At the DFT-PBEsol level, Mn substituting for Sc in UScS3 (Cmcm) (1 in 6) shows a lattice constant a of 3.649 Å, a unit cell dimension b of 11.94 Å, a lattice parameter c of 8.901 Å, an average distance from the dopant site to its 6 nearest neighbors of 2.489 Å and a lattice volume change on a per-atom basis of -1.149 %.

At the HISS level, DyTlSe2 (R-3m) shows a net magnetization of 1.2 μB/atom.

According to vdW-DF2, A15 Cr3Ge has an average DOS within approximately ±0.4 eV of the Fermi level of 0.774 states/eV per atom.

At the DFT-PBEsol level, Ca2Ga2O5 (Ima2) shows a mean atomic volume of 12 Å³ per atom.

According to DFT-PBEsol, MnNiP (P4/nmm) has a mean atomic volume of 11 Å³ per atom.

According to PET-OMat-S (machine-learned potential), MoCrAs4 (Cm) has a formation energy per atom of -0.2 eV/atom.

At the HSEsol level, RuCo3 (P-3m1) shows an average DOS within approximately ±0.2 eV of the Fermi level of 0.428 states/eV per atom, a spin polarization near the Fermi level of -15.48 % and a max. atomic spin moment m_s of 2.153 μ_B.

According to DFT (LDA), neutral antisite phosphorus on the indium sublattice (P_{In}) in ordered In0.25Ga0.75P (P-4m2) (supercell size: 32 atoms, reference: pure elements) (remark: doubtful: it includes the strain energy of another functional's geometry) has a formation enthalpy of 2.3 eV.

According to DFT-HSE06, Rb2NaMnO4(010) (P21/m) (14.9 Å thin film) has a computed band-gap energy of 3.2 eV.

At the HSE12 level, Y8IrZn2 (P-1) shows an average DOS within approximately ±0.4 eV of the Fermi level of 0.501 states/eV per atom.

At the PET-OMat-S (machine-learned potential) level, SrMgAg (P4/nmm) shows a min. optical phonon freq. at Γ (imag. as negative) of 67.79 cm-1.

At the HSE06+D3(BJ) level, phosphorus substituting for sulfur (P_{S}) in HfSn3S2Se6 (P2/m) (1 in every 4 substituted) (remark: doubtful: it includes the strain energy of another functional's geometry) shows a substitutional energy of 2.4 eV.

At the revTPSS level, a 2D slab of MoTe2 (P-6m2) (4 layers thick) shows a hole eff. mass (directional harmonic avg.) of 0.651 m_0.

At the DFT-r2SCAN level, a neutral interstitial boron atom (B_{i}) in In3S4 (P-1) (35 atoms per supercell) shows an average DOS within approximately ±0.4 eV of the Fermi level of 0.139 states/eV per atom.

At the DFT-PBEsol level, chromium substituting for tellurium (Cr_{Te}) in alpha-TeO2 (1 in every 8 substituted) (remark: doubtful: two programs disagree under PBEsol) shows a max. atomic spin moment m_s of 1.506 μ_B.

At the DFT-r2SCAN level, manganese substituting for niobium (Mn_{Nb}) in double perovskite Sr2AlNbO6 (1 in every 4 substituted) (remark: doubtful: the moment doesn't fit the electron count, so bands are partly filled on this k-mesh) shows a computed largest eigenvalue gap in the neighborhood of the Fermi level of 2.566 eV and a computed electronic gap between occupied and empty levels of 0.000 eV.